Calculations on Sc2NiAl8 (P4/mmm) with DFT-LDA yield an electronic DOS in a window of about ±0.4 eV centered on the Fermi energy of 0.332 states/eV per atom.
Calculations on substitutional Ga on the Ge site (3-fold site) in ZrGe2N4 (R3m) (1/8 substitution) with HSE (remark: doubtful: it includes the strain energy of another functional's geometry) yield an energy of substitution of 1.0 eV.
Calculations on a (11-20)-oriented LaYBiTe surface (R3m) (t_film = 6.7 Å) with HSE yield a WF of 3.2 eV.
Calculations on a (110)-oriented Mn2Fe3Pt2Ni3 surface (P4mm) (t_film = 3.7 Å) with HSEsol (remark: not the ground state) yield a total magnetic moment per atom of 2.2 μ_B/atom.
With HSE, we obtain for neutral Sr on the La site (site 1 of 2) in Sr3La3Si4 (C2) (30 atoms/cell) an electronic DOS in a window of about ±0.4 eV centered on the Fermi energy of 0.511 states/eV per atom.
With HISS, we obtain for YScCu (P31m) an electronic DOS in a window of about ±0.4 eV centered on the Fermi energy of 0.433 states/eV per atom.
Calculations on the neutral Al vacancy (site 6 of 6) in RuNiCu4Al6 (P4mm) (vs. pure elements, 48 atoms/cell) with GGA-PBEsol yield a formation energy of 3.5 eV.
With GGA-PBEsol, we obtain for Bi substituting for As (site 1 of 2) in Sc4As3Te (P63/mmc) (16.7% Bi) an electronic DOS in a window of about ±0.4 eV centered on the Fermi energy of 0.378 states/eV per atom.
With GGA-PBEsol, we obtain for a (100)-oriented InAl8 surface (I4/mmm) (t_film = 8.8 Å) an electronic DOS in a window of about ±0.2 eV centered on the Fermi energy of 0.400 states/eV per atom.
With rev-vdW-DF2, we obtain for W5Ag3 (Immm) (remark: doubtful: it includes the strain energy of another functional's geometry) an E_form of 0.6 eV atom⁻¹.
Calculations on a neutral Ge vacancy (10-fold site) in Ta10Ge5Si (F222) (32-atom cell) with GGA-PBEsol yield an electronic DOS in a window of about ±0.4 eV centered on the Fermi energy of 0.372 states/eV per atom.
Calculations on substitutional Cr on the Zn site in zinc metagermanate ilmenite (1/8 substitution) with WC (remark: doubtful: it includes the strain energy of another functional's geometry) yield an energy of substitution of 0.6 eV.